Computed values

With r2SCAN+rVV10, we obtain for a (110) superlattice of perovskite SrZrO3 and BaZrO3 (1 and 1 cation planes in turn, stress-free) (remark: not checked against measurements) an energy measured from the phase-separated perovskites 0.5 SrZrO3 + 0.5 BaZrO3 of 61.7 meV per formula unit.